Computed values

Within PBEsol, rhombohedral NbK6PSe8 (#146) is found to have an electron effective mass of 0.48 electron masses.
monoclinic AlB5P6 (#8) (under uniaxial strain of +0.8% in the [100] direction) was studied in PET-OMat-S (machine-learned potential), where its volume equals 13.2 Å³ per atom.
Within PET-MAD-S 1.6+D3(BJ) (machine-learned potential), an ultrathin sheet of InSbSeTe2 (remark: without LO-TO splitting) is found to have a highest zone-center phonon of 187 cm⁻¹.
Hf2TiVN4 (P4mm) (at 2 GPa) was studied in AM05, where its density of states within about 0.2 eV of the Fermi level equals 0.497 states/eV per atom.
Within PET-MAD-S 1.6 (machine-learned potential), monoclinic Ni3CoSi8 (#12) (under uniaxial strain of +0.5% in the [010] direction) is found to have a volume of 12.8 Å³ per atom.
MnP-type iron monoarsenide was studied in PBE (remark: doubtful), where its density of states within about 0.2 eV of the Fermi level equals 0.299 states/eV per atom.
Within MACE-MPA-0 (machine-learned potential), monoclinic SnGe3Si2N8 (#6) is found to have a volume of 12.6 Å³ per atom.
Within LDA, trigonal Te (P3121) is found to have a shear modulus (Hill average) of 25.11 GPa, a Young's modulus (Hill average) of 62.26 GPa, an elastic constant C11 of 59.66 GPa, an elastic constant C12 of 15.14 GPa, an elastic constant C13 of 35.78 GPa and an elastic constant C33 of 89.34 GPa. Experimentally, Te (P3121) has a shear modulus of 16 GPa (trigonal), a Young's modulus of 41.2 GPa (291 K), a C11 of 32.57 GPa (trigonal, single crystal, 298 K), a C12 of 9.1 GPa (single crystal), a C13 of 24.5 GPa (single crystal) and a C33 of 72.2 GPa (trigonal, single crystal).
trigonal MnCdSe2 (#156) was studied in SevenNet-0 (machine-learned potential), where its formation energy equals -0.51 eV per atom.
Within r2SCAN+rVV10, NbW3Se8 (Imm2) (remark: doubtful) is found to have a density of states within about 0.4 eV of the Fermi level of 0.248 states/eV per atom.
Within PBEsol, tetragonal NiCoBaAs2 (#119) is found to have a volume of 19.3 Å³ per atom.
2H delafossite copper(I) gallium oxide was studied in LDA (remark: doubtful), where its hole mass (harmonic mean over directions) equals 3.390 m_e.